Crystal; System; Theory; Result
gaseous Mn(hfac)2; hfac: hexafluoroacetylacetonato; ωB97M(2)//PBE0-D3(BJ); energy of the quartet relative to the sextet 66.7 kJ/mol
gaseous ReF2; -; r2SCAN-D4//PBE0-D3(BJ); "energy of the quartet relative to the sextet 46.6 kJ/mol; energy of the broken-symmetry doublet relative to the sextet 57.3 kJ/mol"